Simulation summary

Compound	Case	Functional	Remark	O K-edge XANES onset energy at σ = 0.25 Mb [eV]	Centroid energy of the O K-edge absorption spectrum between 528 and 548 eV [eV]	1st peak energy in O K-XANES (of 3 peaks) [eV]	hν at the 2nd of 3 O K-edge absorption maxima [eV]	Energy of the 3rd of 3 peaks in the O K-edge XAS spectrum [eV]
non-crystalline In-Ga oxide of metal composition In:Ga = 1:2	O atom (neighbours Ga at 1.83 Å (which has 5 O), Ga at 1.86 Å (5 O), In at 2.17 Å (6 O)), defect-free, melt-quenched sample 6, broadened by 1 eV, energy scale aligned to the experimental peak of ZnO	LAK with a full core hole on r2SCAN geometries	such values missed their lab check; a learned potential made the glass	532.25	538.96	534.1	537.0	539.2